Computed values

Formula, Symmetry, System, Theory, (0001) out-of-plane strain [%]
Al₈Te₄Se₃S, No. 156, biaxially strained by -3.6% in the (0001) plane, r²SCAN+D3(BJ), 1.946
ZrMoN₂, No. 166, biaxially strained by +0.75% in the (0001) plane, DFT (PBEsol), -0.820
NiAs-type MnSb, No. 194, biaxially strained by -1% in the (0001) plane, DFT (PBE), 0.605
TiNbAlC, No. 187, biaxially strained by +0.8% in the (0001) plane, DFT (r2SCAN), -0.521
LiNbO3-type MnSnO₃, -, biaxially strained by -3% in the (0001) plane, DFT (PBEsol), 3.562
In2AsP, P3m1, -1% biaxial strain in the (0001) plane, DFT (r2SCAN), 0.517
SnSi₄C₅, No. 156, biaxially strained by -3.6% in the (0001) plane, DFT (PBE), 0.897
Ru₄GeSi₃, No. 146, biaxially strained by -2% in the (0001) plane, DFT (PBEsol), 1.417
InGa₃Al₂N₆, No. 156, biaxially strained by +2.4% in the (0001) plane, DFT (PBE), -1.239
ScCo₄Si, No. 187, biaxially strained by +1.2% in the (0001) plane, DFT (PBE), -0.950
In2SeS, P-6m2, +0.8% biaxial strain in the (0001) plane, PBE+D3(BJ), -0.559
Ga7AlN8, P3m1, -1% biaxial strain in the (0001) plane, DFT (PBEsol), 0.487